A phosphorus-site vacancy in Ga5P3Se3 (space group Pmm2) (site 1c at 0.5 0 0.75) was studied in r²SCAN with HSE06 band edges (remark: further charges may be stable), where its (1-/0) thermodynamic transition level above the valence band edge equals 0.36 eV, its (1-/0) thermodynamic transition level below the conduction band edge equals 1.23 eV, its (2-/1-) thermodynamic transition level above the valence band edge equals 1.46 eV, its (2-/1-) thermodynamic transition level below the conduction band edge equals 0.13 eV, its (3-/2-) thermodynamic transition level above the valence band edge equals 1.49 eV and its (3-/2-) thermodynamic transition level below the conduction band edge equals 0.11 eV.